Calculated properties

rhombohedral Ag2Cu2Al (space group R3m, #160) was studied in EAM (force field), where its bulk modulus equals 110 GPa.
orthorhombic MgHfB4 (space group Pmmm, #47) was studied in PET-OMAD-S (machine-learned potential), where its bulk modulus equals 195 GPa.